Simulation summary

La3B2N4 in Immm was studied in r²SCAN, where its intermediate principal plasma energy normalized to the largest equals 0.81, its flat-surface absorptance averaged over the solar spectrum equals 73 %, its daylight transmittance at a film thickness of 10 nm equals 68 %, its −ε′/ε″ (633 nm) equals 0.00, its reflectivity R(λ = 633 nm) equals 20 % and its difference in %R between polarizations (λ = 633 nm) equals 16 points. Within r²SCAN, olivine-type SnMg2S4 is found to have an aa component of the lattice thermal conductivity tensor at 300 K (BTE with r2SCAN force constants) of 1.91 W/mK, a BTE-calculated b-direction phonon thermal conductivity κph at 300 K in r2SCAN of 2.85 W/mK, a r2SCAN BTE lattice thermal conductivity along c at 300 K of 3.47 W/mK, a thermal-conductivity-weighted median phonon mean free path at 300 K from r2SCAN BTE calculations of 32.6 nm, a directionally averaged lattice thermal conductivity κl at 300 K for a monoisotopic composition (Peierls–Boltzmann equation, r2SCAN) of 2.79 W/mK and a τ_4ph⁻¹/τ_tot⁻¹ for heat-carrying modes (r2SCAN-BTE, T = 300 K) of 6.2 %.